Computed values

| formula | symmetry | case | functional | specific surface energy [J m-2] |
|---|---|---|---|---|
| LaTiSi2 | Pmc21 | (010) surface, 18.9 Å film | PET-MAD-S 1.6 (machine-learned potential) | 1.13 |